DFT results

Calculations on TiZrBa$_2$O$_6$ (Amm2) with rSCAN (remark: doubtful) yield a hole eff. mass (directional harmonic avg.) of 1.237 m0.
With HSE06@PBE, we obtain for Zn4TeSSe2 (P3m1, trigonal) ((0001) plane strained biaxially by +2%) a computed band-gap energy of 1.26 eV.